At the r²SCAN level, Ru3OsSi4 in Im-3m shows a ΔH_f of -0.6 eV/atom.
According to r²SCAN+rVV10, Ba2Zn3Ga5 in P-4m2 has an elongation of the Wulff shape of 1.04, a flatness of the minimum-surface-energy crystal shape of 1, an average surface energy γ_avg of the Wulff particle of 0.90 J m-2, a formation energy of a 5 nm nanoparticle of -0.257 eV/atom and a Wadell sphericity of the Wulff polyhedron of 0.95.
At the band alignment in G0W0 (on r²SCAN's bands) level, the (0001) surface of Ga2Al2Si11C11O6 in P3m1 shows an E_vac − E_VBM at the G0W0 level of 8.37 eV and an EA (G0W0, most stable surface) of 5.43 eV.
At the HSE level, orthorhombic TmAlO3 shows a crystallographic density D_x of 8.19 g/cm3 and a decomposition energy (negative if stable) of 8 meV atom⁻¹.
At the r²SCAN level, Mn2Rh2Sb in P-3m1 shows a crystallographic density D_x of 8.37 g/cm3, a decomposition energy (negative if stable) of 162 meV atom⁻¹, an E_coh per atom of 4.31 eV/atom and a DOS at E_F of 0.44 per eV per atom.
At the r²SCAN level, Os3B4 in P6_3/mmc shows a theoretical band gap of 0.0 eV.
At the r²SCAN level, Mo6NiZn3N2 in P2_1 shows an elastic shear modulus of 123 GPa and a Young's modulus of 317 GPa.
According to r²SCAN, Hf4AsN4Te in P6_3/mmc has a crystallographic density D_x of 10.26 g/cm3, an E_coh per atom of 6.58 eV/atom and a DOS at E_F of 0.139 per eV per atom.
According to HSE, MnCrN2 in P4/mmm has a theoretical band gap of 0.0 eV.
According to HSE, CaGa2SiO6 in P2_1/c has a theoretical band gap of 5.3 eV.
At the r²SCAN+rVV10 level, Cs2NiAl4Si2 in Ccce shows a ΔH_f of -0.2 eV/atom.
At the r²SCAN+rVV10 level, NdTe2 in P4/nmm shows a ΔH_f of -1.5 eV/atom.
According to r²SCAN, Ba2CrS4 in P2_1/m has a mean atomic volume of 27 A^3/atom.
According to r²SCAN, BeTiN2 in Pnma has a bulk modulus B_0 of 201 GPa.
According to GGA-PBEsol, Li7Zn2P in R3m has a crystallographic density D_x of 2.48 g/cm3, a decomposition energy (negative if stable) of 40 meV atom⁻¹ and a DOS at E_F of 0.28 per eV per atom.
At the r²SCAN level, PtMo15O47 in P1 shows a ΔH_f of -2.0 eV/atom.